compound & space group & case & expt. & method & remark & result \\
\hline
AlBNSb & P$\bar{6}$m2 & - & - & PBE+D3(BJ) & - & lattice constant a 3.479 Å; lattice constant c 6.121 Å; density 4.493 g/cm³; mean distance to the nearest neighbour 2.008 Å \\
Ni$_3$In$_2$Bi$_2$ & C2/m & +4.5% biaxial strain in the (100) plane & - & DFT (r2SCAN) & - & lattice constant a 12.47 Å; lattice constant b 4.319 Å; lattice constant c 5.718 Å; density 9.602 g/cm³; mean distance to the nearest neighbour 2.616 Å; shortest distance from Bi to its first shell of neighbours 2.637 Å \\
AgBSi & P6$_3$/mmc & - & - & DFT (PBEsol) & - & volume 13.7 Å³/atom \\
Mo$_3$WTe$_8$ & Imm2 & -1% biaxial strain in the (010) plane & - & rev-vdW-DF2 & - & volume 25.0 Å³/atom \\
CaCd$_2$Zn$_3$O$_6$ & P3m1 & - & - & DFT (PBE) & - & mean electron mass 0.16 m_e \\
cubic AlP & - & +0.8% biaxial strain in the (001) plane & - & DFT (PBE) & - & lowest optical phonon at the zone centre (negative if imaginary) 422.2 cm⁻¹ \\
BaAg$_2$TiSe$_4$ & I222 & +2% biaxial strain in the (001) plane, other dimensions held & - & DFT (PBEsol) & - & mean distance to the nearest neighbour 2.566 Å; shortest distance from Se to its first shell of neighbours 2.410 Å; longest distance from Se to its first shell of neighbours 2.540 Å \\
Cd$_3$HgS$_3$Se & P3m1 & - & - & Stillinger-Weber (force field) & - & volume 25.6 Å³/atom \\
cubic Laves phase LuAl2 & Fd-3m & +1.5% biaxial strain in the (001) plane, other dimensions held & - & PET-MAD-S 1.6 (machine-learned potential) & - & energy relative to the unstrained cell 5.240 meV/atom; mean in-plane stress, positive in tension 2.876 GPa \\
loellingite FeAs$_2$ & - & - & band gap = 0.2 eV (marcasite/loellingite type, 300 to 550 K, thermal gap, from slope Eg/2kT, resistivity vs temperature) & DFT (r2SCAN) & - & calculated band gap 0.50 eV \\
PdNiAgIn$_2$ & P3m1 & -1.5% biaxial strain in the (0001) plane & - & DFT (PBEsol) & - & density of states within about 0.2 eV of the Fermi level 0.515 states/eV per atom; energy relative to the unstrained cell 5.607 meV/atom; mean in-plane stress, positive in tension -3.276 GPa \\
AlB2-type NbB$_2$ & P6/mmm & +2% uniaxial strain along [0001], other dimensions held & - & DFT (r2SCAN) & - & density of states within about 0.2 eV of the Fermi level 0.347 states/eV per atom; mean Fermi velocity 8.369 10⁵ m/s; energy relative to the unstrained cell 5.088 meV/atom; uniaxial stress, positive in tension 8.412 GPa \\
TiSeTe & - & sheet, on the lattice of ZrSeTe & - & DFT (PBEsol) & - & density of states within about 0.2 eV of the Fermi level 0.245 states/eV per atom \\
Bi$_2$Te$_3$ & R$\bar{3}$m & +1% biaxial strain in the (0001) plane & - & GFN1-xTB (tight binding) & - & energy relative to the unstrained cell 0.842 meV/atom; mean in-plane stress, positive in tension 0.424 GPa \\
Bi$_2$MnAlO$_6$ & P4/mmm & at 8 GPa & - & DFT (PBE) & doubtful & net moment 0.36 μB/atom \\
Pt4ZrSe10 & P-3m1 & - & - & PBE+D3(BJ) & - & volume 20.8 Å³/atom \\